First-principles data

With r2SCAN+rVV10, we obtain for a C atom (bonded to 3 H and C; one of 9 alike) of intact adsorbed Al(tBu)3 on α-cristobalite SiO₂(101) surface with 4.9 single silanol groups per nm² (surface concentration Γ = 0.61 nm⁻²) a distance from C to its nearest bonded H neighbour of 1.09 Å, a d_max(C–H) of 1.11 Å, an interatomic distance between bonded C atoms of 1.53 Å and a z coordinate relative to the highest non-hydrogen atom of the slab without adsorbate of 1.2 Å.